Computed values

BeCd3S4 [P-43m], Sb substituting for S, 1 in 16 / HSE06 (remark: doubtful: it includes the strain energy of another functional's geometry) / substitution energy: 3.15 eV
trigonal Na2SnF6 [P-31m, no. 162], mercury incorporated on the sodium sublattice (Hg(Na)), 1 in 6 / r2SCAN (remark: doubtful) / substitution energy: 5.17 eV
Pt3In2 [P63/mmc], Cd substituting for In (site 2 of 3), 1 in 16 / HSE06 (remark: doubtful) / substitution energy: 0.87 eV
tetragonal Rh2NiAl [P4/mmm, no. 123], iron incorporated on the aluminum sublattice (Fe(Al)), 1 in 8 / MACE-MPA-0 (machine-learned potential) / substitution energy: 2.25 eV
InGa2As3 [C2221], Pb substituting for In, 1 in 4 / PBEsol (remark: doubtful: it relaxed to a cell whose proportions differ from the given one's by over 8%) / substitution energy: 1.16 eV
NiAl2O4 [I41/amd], Be substituting for Ni, 1 in 4 / BEEF-vdW (remark: doubtful: it includes the strain energy of another functional's geometry) / substitution energy: -4.01 eV
TaMo4S6Se4 [Cm], Bi substituting for Se (site 2 of 4), 1 in 8 / PET-OMat-S (machine-learned potential) (remark: doubtful: it includes the strain energy of another functional's geometry) / substitution energy: 1.62 eV
rhombohedral TiTa2VC3 [R3m, no. 160], nitrogen incorporated on the carbon sublattice (N(C)) (next to 3 Ta and 3 V), 1 in 12 / HSE06 / substitution energy: -1.00 eV
orthorhombic InB4P5 [Imm2, no. 44], silicon incorporated on the indium sublattice (Si(In)), 1 in 5 / HSE06 / substitution energy: -0.29 eV
orthorhombic CaPtSb [Pnma, no. 62], silicon incorporated on the antimony sublattice (Si(Sb)), 1 in 8 / vdW-DF (remark: doubtful: it includes the strain energy of another functional's geometry) / substitution energy: -0.32 eV
orthorhombic Ag2HgSnS2Te2 [Fmm2, no. 42], lead incorporated on the silver sublattice (Pb(Ag)), 1 in 8 / PBEsol / substitution energy: 0.26 eV
rhombohedral Ti5V2C3 [R-3m, no. 166], oxygen incorporated on the carbon sublattice (O(C)) (site 1 of 2), 1 in 12 / r2SCAN (remark: doubtful: the cells may differ in a second way, such as a distortion that only some of them made, so their differences needn't come from the stated change) / substitution energy: -4.37 eV
orthorhombic WAlO4 [Cmmm, no. 65], antimony incorporated on the tungsten sublattice (Sb(W)), 1 in 4 / LDA (remark: doubtful: it includes the strain energy of another functional's geometry) / substitution energy: 2.57 eV
cubic Pt3In7 [Im-3m, no. 229], copper incorporated on the indium sublattice (Cu(In)) (4-fold site), 1 in 28 / MACE-MPA-0 (machine-learned potential) / substitution energy: 1.03 eV
epsilon-Fe2N-type W2C, molybdenum incorporated on the tungsten sublattice (Mo(W)), 1 in 18 / PBEsol / substitution energy: -0.21 eV
trigonal ordered Cs1.5Rb0.5KSb [P3m1, no. 156], barium incorporated on the potassium sublattice (Ba(K)) (site 1 of 2), 1 in 8 / MACE-MPA-0+D3(BJ) (machine-learned potential) / substitution energy: -0.65 eV